Relaxed structures from a DFT study of these cases:
- solid La(C11H20NO2)3 (C11H20NO2 has SMILES COCCN=C(C)C=C([O-])C(C)(C)C); molecular crystal, hypothetical packing copied from the Gd analogue
- gaseous La(C11H20NO2)3 (C11H20NO2 has SMILES COCCN=C(C)C=C([O-])C(C)(C)C); hypothetical packing copied from the Gd analogue

They can include metastable forms, forms that only their symmetry keeps from distorting, and reference structures, such as a clean host or a free molecule. Many lattices were held, and may come from another functional.

The crystal (La(C11H20NO2)3), relaxed in rev-vdW-DF2 with the lattice free:
{"group": "P2_1/c", "cell": {"a": 10.67, "b": 25.265, "c": 13.89, "beta": 100.85}, "sites": [["C", "4e", 0.0158, 0.5638, 0.9732], ["C", "4e", 0.0305, 0.5141, 0.7276], ["C", "4e", 0.0686, 0.2267, 0.5184], ["C", "4e", 0.0724, 0.5461, 0.6466], ["C", "4e", 0.0935, 0.079, 0.476], ["C", "4e", 0.1198, 0.634, 0.6025], ["C", "4e", 0.1459, 0.1316, 0.3498], ["C", "4e", 0.173, 0.7087, 0.8501], ["C", "4e", 0.1732, 0.56, 0.2983], ["C", "4e", 0.1755, 0.6297, 0.9646], ["C", "4e", 0.1818, 0.7161, 0.2306], ["C", "4e", 0.1881, 0.5038, 0.2629], ["C", "4e", 0.2154, 0.0968, 0.1079], ["C", "4e", 0.2284, 0.6756, 0.9265], ["C", "4e", 0.2384, 0.7004, 0.4112], ["C", "4e", 0.2448, 0.7408, 0.3288], ["C", "4e", 0.246, 0.244, 0.2234], ["C", "4e", 0.2571, 0.6062, 0.0563], ["C", "4e", 0.2699, 0.2318, 0.6276], ["C", "4e", 0.2889, 0.1357, 0.9631], ["C", "4e", 0.3103, 0.0075, 0.7387], ["C", "4e", 0.3238, 0.0964, 0.0489], ["C", "4e", 0.3334, 0.0409, 0.0046], ["C", "4e", 0.3511, 0.2164, 0.8745], ["C", "4e", 0.3515, 0.055, 0.7046], ["C", "4e", 0.3717, 0.1763, 0.9489], ["C", "4e", 0.3844, 0.7467, 0.8242], ["C", "4e", 0.4397, 0.5996, 0.7442], ["C", "4e", 0.4399, 0.5098, 0.8206], ["C", "4e", 0.4462, 0.2381, 0.3914], ["C", "4e", 0.4497, 0.1093, 0.118], ["C", "4e", 0.4688, 0.0868, 0.5766], ["C", "4e", 0.485, 0.0615, 0.6792], ["H", "4e", 0.0008, 0.5433, 0.5776], ["H", "4e", 0.0061, 0.6982, 0.0113], ["H", "4e", 0.0239, 0.035, 0.5842], ["H", "4e", 0.0272, 0.2415, 0.0572], ["H", "4e", 0.0364, 0.0281, 0.2093], ["H", "4e", 0.0441, 0.6333, 0.5363], ["H", "4e", 0.0804, 0.7073, 0.2283], ["H", "4e", 0.0897, 0.5432, 0.0263], ["H", "4e", 0.1003, 0.582, 0.2466], ["H", "4e", 0.1019, 0.521, 0.7957], ["H", "4e", 0.1024, 0.1523, 0.2821], ["H", "4e", 0.1103, 0.2443, 0.4586], ["H", "4e", 0.1242, 0.0855, 0.0613], ["H", "4e", 0.1294, 0.6743, 0.6328], ["H", "4e", 0.1385, 0.6893, 0.4115], ["H", "4e", 0.1397, 0.0426, 0.4539], ["H", "4e", 0.1441, 0.5601, 0.3705], ["H", "4e", 0.1473, 0.2283, 0.2102], ["H", "4e", 0.1656, 0.5316, 0.6329], ["H", "4e", 0.1668, 0.1018, 0.5261], ["H", "4e", 0.1878, 0.7426, 0.1685], ["H", "4e", 0.2029, 0.16, 0.4009], ["H", "4e", 0.2036, 0.6057, 0.1167], ["H", "4e", 0.2037, 0.1365, 0.1381], ["H", "4e", 0.2104, 0.1002, 0.3318], ["H", "4e", 0.2115, 0.621, 0.5845], ["H", "4e", 0.2312, 0.679, 0.219], ["H", "4e", 0.2367, 0.0688, 0.1697], ["H", "4e", 0.2429, 0.0303, 0.9562], ["H", "4e", 0.2639, 0.5815, 0.3057], ["H", "4e", 0.2794, 0.7166, 0.484], ["H", "4e", 0.2839, 0.2372, 0.0743], ["H", "4e", 0.2848, 0.5649, 0.0449], ["H", "4e", 0.2908, 0.6641, 0.3997], ["H", "4e", 0.3106, 0.21, 0.2432], ["H", "4e", 0.3227, 0.6869, 0.9661], ["H", "4e", 0.3449, 0.6294, 0.0794], ["H", "4e", 0.3463, 0.6091, 0.7632], ["H", "4e", 0.3483, 0.5179, 0.844], ["H", "4e", 0.3551, 0.2062, 0.6425], ["H", "4e", 0.3555, 0.011, 0.0634], ["H", "4e", 0.377, 0.5255, 0.2473], ["H", "4e", 0.3896, 0.7174, 0.7663], ["H", "4e", 0.4006, 0.2017, 0.4124], ["H", "4e", 0.4093, 0.0395, 0.9606], ["H", "4e", 0.4141, 0.1239, 0.5735], ["H", "4e", 0.4175, 0.0078, 0.2469], ["H", "4e", 0.4178, 0.0597, 0.5201], ["H", "4e", 0.4238, 0.5816, 0.6705], ["H", "4e", 0.433, 0.7169, 0.3076], ["H", "4e", 0.4368, 0.5955, 0.9406], ["H", "4e", 0.4381, 0.7307, 0.8934], ["H", "4e", 0.4475, 0.1488, 0.1511], ["H", "4e", 0.4601, 0.1801, 0.0023], ["H", "4e", 0.4673, 0.0802, 0.1781], ["H", "4e", 0.4688, 0.6076, 0.4204], ["H", "4e", 0.4744, 0.7479, 0.0489], ["H", "4e", 0.4865, 0.2288, 0.3262], ["H", "4e", 0.4923, 0.0197, 0.3714], ["H", "4e", 0.4936, 0.6366, 0.741], ["La", "4e", 0.1006, 0.1358, 0.7355], ["N", "4e", 0.064, 0.6091, 0.9257], ["N", "4e", 0.0943, 0.0309, 0.7552], ["N", "4e", 0.257, 0.2149, 0.7982], ["O", "4e", 0.0451, 0.11, 0.3909], ["O", "4e", 0.0612, 0.7014, 0.7969], ["O", "4e", 0.0857, 0.6005, 0.677], ["O", "4e", 0.165, 0.198, 0.5846], ["O", "4e", 0.1782, 0.128, 0.9083], ["O", "4e", 0.2831, 0.0976, 0.6929]]}

A free molecule (33 C, 60 H, 1 La, 3 N and 6 O atoms), relaxed in rev-vdW-DF2:
103
pbc="F F F"
H -4.848 0.5 -1.883
H 4.294 2.173 0.54
H 1.853 -2.647 3.409
H -2.29 -4.661 -3.692
H -1.36 -5.528 -2.42
H -0.68 -4.046 -3.171
H -4.558 -2.748 -1.26
H -5.65 -1.335 -1.221
H -5.014 -2.017 0.293
H 4.455 0.762 -2.483
H 4.035 2.465 -2.755
H 5.101 2.021 -1.406
H -0.306 -0.802 5.179
H 0.539 -2.362 5.044
H -1.194 -2.253 4.67
H -1.049 0.07 -3.871
H -0.76 -1.667 -4.273
H -1.878 -1.217 -2.932
H -2.803 3.613 1.552
H -1.852 3.294 0.054
H -0.993 3.623 1.599
H -4.872 4.169 -2.647
H -4.16 3.7 -1.08
H -5.403 2.675 -1.831
H -1.464 2.989 -3.648
H -1.837 3.931 -2.195
H -2.645 4.327 -3.736
H -3.225 1.422 -4.663
H -4.316 2.83 -4.761
H -4.854 1.334 -3.954
H 2.274 4.649 2.373
H 2.236 4.171 4.094
H 0.912 3.681 2.998
H 1.265 1.236 3.651
H 2.577 1.747 4.762
H 2.875 0.497 3.517
H 4.609 3.601 2.214
H 4.485 3.107 3.918
H 4.851 1.891 2.673
H 2.172 -3.498 -0.945
H 1.96 -4.726 0.332
H 3.558 -4.512 -0.436
H 4.321 -1.157 1.11
H 3.575 -1.4 -0.485
H 4.942 -2.439 0.029
H 4.614 -4.164 1.815
H 4.021 -2.921 2.94
H 3.045 -4.384 2.624
H -1.246 -4.422 -0.206
H -0.517 -3.017 -1.055
H -1.573 -2.441 1.11
H -3.152 -3.012 0.528
H 2.56 1.05 -3.538
H 0.828 1.37 -3.31
H -2.718 -0.499 2.372
H -2.033 -0.306 4.002
H 1.418 -0.998 -4.116
H 2.136 -1.279 -2.491
H -2.824 1.838 3.233
H -1.022 1.898 3.267
O -2.294 -3.734 -1.877
O -1.67 1.374 -1.596
O 1.058 1.876 1.192
O 1.179 -1.584 0.344
C -3.82 0.368 -1.545
C 3.261 1.928 0.309
C 1.296 -2.093 2.656
C -3.567 -0.863 -0.855
C 3.014 1.564 -1.053
C 0.117 -1.434 3.133
C -2.923 1.366 -1.914
C 2.328 2.084 1.33
C 1.764 -2.154 1.348
N -2.391 -1.2 -0.362
N 1.85 1.135 -1.497
N -0.627 -0.636 2.394
O 0.109 -1.021 -2.492
O -1.886 1.745 1.381
C -1.616 -4.533 -2.834
C -4.767 -1.791 -0.758
C 4.217 1.709 -1.974
C -0.229 -1.728 4.586
C -0.954 -0.948 -3.456
C -1.883 3.158 1.142
C -4.532 3.312 -2.041
C -2.274 3.501 -3.108
C -3.992 1.995 -4.117
C 1.998 3.841 3.07
C 2.343 1.439 3.729
C 4.263 2.798 2.883
C 2.658 -3.981 -0.084
C 4.031 -1.92 0.369
C 3.71 -3.637 2.163
C -1.474 -3.471 -0.735
C -2.209 -2.534 0.213
C 1.689 0.802 -2.907
C -1.86 -0.08 2.936
C 1.394 -0.69 -3.055
C -1.9 1.43 2.781
C -3.428 2.541 -2.79
C 2.759 2.544 2.738
C 3.04 -2.933 0.979
La -0.203 0.281 -0.068

A free molecule (33 C, 60 H, 1 La, 3 N and 6 O atoms), relaxed in rev-vdW-DF2:
103
pbc="F F F"
H 4.265 0.7 -3.161
H -1.511 3.702 1.275
H -4.021 -1.893 1.953
H 0.962 -4.121 1.884
H 0.275 -5.297 0.7
H -0.701 -3.878 1.252
H 4.827 -2.526 -3.072
H 4.717 -1.121 -4.154
H 3.506 -2.422 -4.25
H -0.04 4.341 2.661
H 0.344 3.057 3.831
H 1.585 3.609 2.694
H -4.614 -2.186 -1.364
H -5.126 -2.595 0.29
H -4.277 -3.799 -0.7
H 3.846 0.459 0.828
H 4.56 -0.929 1.735
H 3.992 -1.131 0.029
H -0.611 0.874 -3.589
H -0.101 -0.428 -4.73
H 1.061 0.214 -3.512
H 1.838 4.543 -2.463
H 0.848 3.189 -1.834
H 1.522 3.118 -3.489
H 4.146 2.842 -0.034
H 2.375 3.006 0.179
H 3.34 4.377 -0.452
H 5.123 2.689 -2.402
H 4.334 4.242 -2.762
H 4.045 2.842 -3.819
H -3.774 0.496 -0.838
H -5.045 1.758 -0.95
H -4.337 1.322 0.633
H -3.748 3.791 1.012
H -4.466 4.159 -0.574
H -2.804 4.68 -0.217
H -2.425 1.763 -2.583
H -3.673 3.04 -2.663
H -1.973 3.468 -2.318
H -0.248 -2.288 4.28
H -1.655 -3.375 4.407
H -1.355 -2.159 5.678
H -0.619 0.224 3.839
H -1.756 0.307 5.222
H -2.26 0.852 3.593
H -4.015 -2.463 4.111
H -3.667 -1.267 5.382
H -4.268 -0.721 3.8
H 2.834 -3.613 0.163
H 2.033 -4.958 -0.724
H 1.484 -3.43 -2.597
H 3.227 -3.649 -2.323
H 1.54 1.281 3.674
H 2.668 1.566 2.342
H -1.132 -3.4 -2.116
H -2.885 -3.164 -2.283
H 2.982 -0.661 3.416
H 1.27 -1.089 3.033
H -1.755 -1.917 -4.03
H -2.434 -0.721 -2.861
O 0.773 -3.433 -0.088
O 1.707 0.948 -1.081
O -1.336 0.871 -0.432
O -0.729 -1.507 1.913
C 3.467 0.329 -2.522
C -1.091 2.732 1.018
C -3.038 -1.856 1.491
C 3.266 -1.089 -2.543
C 0.051 2.352 1.795
C -3 -2.224 0.109
C 2.713 1.265 -1.816
C -1.738 2.013 0.021
C -1.956 -1.567 2.318
N 2.417 -1.732 -1.761
N 0.671 1.193 1.714
N -1.916 -2.16 -0.633
O 2.502 -1.049 1.421
O -0.374 -1.033 -2.754
C 0.303 -4.235 1.004
C 4.126 -1.828 -3.56
C 0.507 3.401 2.795
C -4.326 -2.727 -0.448
C 3.806 -0.631 0.985
C 0.01 -0.031 -3.704
C 1.719 3.447 -2.455
C 3.227 3.281 -0.459
C 4.193 3.149 -2.771
C -4.115 1.462 -0.437
C -3.532 3.868 -0.065
C -2.758 2.713 -2.143
C -1.3 -2.348 4.593
C -1.667 0.102 4.142
C -3.614 -1.454 4.297
C 2.05 -3.86 -0.58
C 2.318 -3.178 -1.908
C 1.779 0.97 2.637
C -1.947 -2.658 -1.997
C 2.143 -0.504 2.711
C -1.696 -1.538 -2.99
C 2.992 2.779 -1.898
C -3.03 2.539 -0.637
C -2.16 -1.324 3.829
La 0.327 -0.757 -0.14
